Simulation summary

According to HSE, orthorhombic BaO6Te2 in Cmcm, orthorhombic has a calculated electronic band gap of 3.33 eV.